Formula; Case; Functional; Remark; ΔE_seg (bulk Mo substitutional reference, negative = exothermic segregation) [eV]
P at the Σ13 (510)[001] symmetric tilt grain boundary in bcc Mo; Mo-site substitution at the loosest site, GB area per solute 0.76 nm²; r²SCAN; this method missed its lab check; 0.41